As1 Au1 Se1 (Cm, No. 8) by r2SCAN+rVV10 -> volume 22.4 Å³/atom